Computed values

At the PBE0 level, sodium sulfide (P6₃/mmc, hexagonal) shows a theoretical bandgap energy of 3.4 eV. At the r2SCAN level, a two-dimensional crystal of W₂S₃Te shows a theoretical bandgap energy of 1.7 eV. According to PBE, FeCoB2 (Pmn21) (+0.75% biaxial strain in the (001) plane) has a theoretical bandgap energy of 0.0 eV. According to HSE06@PBE, AlGaSb₂ (P3m1, trigonal) has a theoretical bandgap energy of 0.7 eV.